Calculated properties

DFT (r2SCAN) run on K2LiCrBr6 in P-3m1 finished: magnetization μ_0M (r2SCAN) = 0.00 T
DFT (r2SCAN) run on RbCr2AsSe2 in P-6m2, #187 finished: magnetization μ_0M (r2SCAN) = 0.00 T
DFT (r2SCAN) run on Ir2MnAl in P4/mmm, #123 finished: magnetization μ_0M (r2SCAN) = 0.00 T
DFT (r2SCAN) run on LaCrTeO6 in P312, #149 finished: magnetization μ_0M (r2SCAN) = 0.00 T
DFT (r2SCAN) run on LiCa3OsO6 in R-3c, #167 finished: magnetization μ_0M (r2SCAN) = 0.00 T
DFT (r2SCAN) run on TlBiFe2O5 in P4/mmm finished: magnetization μ_0M (r2SCAN) = 0.00 T
DFT (r2SCAN) run on FeBr2F in P42/mmc, #131 finished: magnetization μ_0M (r2SCAN) = 0.00 T
DFT (r2SCAN) run on LiNbO3-type lithium osmate finished: magnetization μ_0M (r2SCAN) = 0.00 T
DFT (r2SCAN) run on Ca2FeClF6 in P4/mmm, #123 finished: magnetization μ_0M (r2SCAN) = 0.00 T
DFT (r2SCAN) run on TlFeF4 in P4/mbm finished: magnetization μ_0M (r2SCAN) = 0.00 T
DFT (r2SCAN) run on Rb2ReI2Br4 in I4/m, #87 finished: magnetization μ_0M (r2SCAN) = 0.00 T
DFT (r2SCAN) run on ThMnSi in P4/nmm, #129 finished: magnetization μ_0M (r2SCAN) = 0.00 T